Simulation summary

Within DFT (LDA), polar o-HfO2 co-doped on the cation sublattice with Sc (6.25%) and V (6.25%) (mechanically free, single Hf28Sc2V2O64 SQS, monodomain, long axis as 1, polarization as 3, sign of P taken from the fluorite reference) (remark: not checked against measurements; uncertain, as one strain is very soft) is found to have a piezoelectric modulus d33 of -2.7 pm/V, a piezoelectric modulus d31 of -4.7 pm/V, a piezoelectric modulus d32 of -2.0 pm/V, a piezoelectric modulus d15 of -4.0 pm/V and a piezoelectric modulus d24 of 10.3 pm/V.
Al-substituted polar orthorhombic Hf0.75Zr0.25O2 with Al on 6.25% of cation sites and 1.56% of the O sites vacant to compensate it (mechanically free, single Hf23Zr7Al2O63 SQS, monodomain, long axis as 1, polarization as 3, sign of P taken from the fluorite reference) was studied in r²SCAN+rVV10 (remark: not checked against measurements), where its piezoelectric modulus d33 equals -2.1 pm/V, its piezoelectric modulus d31 equals -4.8 pm/V, its piezoelectric modulus d32 equals -2.1 pm/V, its piezoelectric modulus d15 equals -6.3 pm/V, its piezoelectric modulus d24 equals 12.2 pm/V and its effective piezoelectric coefficient d33,f of a clamped film along c equals -3.88 pm/V.
Within DFT-PBEsol, polar o-HfO2 co-doped on the cation sublattice with Sc (12.5%) and W (6.25%) (mechanically free, single Hf26Sc4W2O64 SQS, monodomain, long axis as 1, polarization as 3, sign of P taken from the fluorite reference) (remark: not checked against measurements) is found to have a piezoelectric modulus d33 of -2.1 pm/V, a piezoelectric modulus d31 of -5.1 pm/V, a piezoelectric modulus d32 of -2.1 pm/V, a piezoelectric modulus d15 of -4.7 pm/V, a piezoelectric modulus d24 of 7.2 pm/V and an effective piezoelectric coefficient d33,f of a clamped film along c of -4.13 pm/V.
wurtzite ZnS containing 4.17 at.% cadmium relative to total cations (unstressed single-domain crystal, disorder represented by a single Zn46Cd2S48 quasirandom cell) was studied in r²SCAN+rVV10 (remark: not checked against measurements), where its piezoelectric modulus d33 equals 2.5 pm/V, its piezoelectric modulus d31 equals -1.6 pm/V, its piezoelectric modulus d15 equals -4.8 pm/V and its effective piezoelectric coefficient d33,f of a clamped film along c equals 1.49 pm/V.
Hf0.5Zr0.5O2 (polar orthorhombic, Pca2_1) co-doped with Ga on 3.12% and Sc on 3.12% of cation sites, with charge-compensating vacancies on 1.56% of the O sublattice (mechanically free, single Hf15Zr15GaScO63 SQS, monodomain, long axis as 1, polarization as 3, sign of P taken from the fluorite reference) was studied in hybrid DFT (HSE06) (remark: not checked against measurements), where its piezoelectric modulus d33 equals -1.2 pm/V, its piezoelectric modulus d31 equals -4.1 pm/V, its piezoelectric modulus d32 equals -1.9 pm/V, its piezoelectric modulus d15 equals -3.8 pm/V, its piezoelectric modulus d24 equals 7.9 pm/V and its effective piezoelectric coefficient d33,f of a clamped film along c equals -2.84 pm/V.
Within r²SCAN+rVV10, polar o-phase ZrO2 (Pca2_1) doped with Sr on 3.12% of cation sites, with 1.56% of the O sites vacant for charge compensation and a further 3.12% vacant uncompensated (mechanically free, single Zr31SrO61 SQS, monodomain, long axis as 1, polarization as 3, sign of P taken from the fluorite reference) (remark: not checked against measurements) is found to have a piezoelectric modulus d33 of -4.1 pm/V, a piezoelectric modulus d31 of -0.7 pm/V, a piezoelectric modulus d32 of -3.4 pm/V, a piezoelectric modulus d15 of -2.0 pm/V, a piezoelectric modulus d24 of 8.2 pm/V and an effective piezoelectric coefficient d33,f of a clamped film along c of -5.48 pm/V.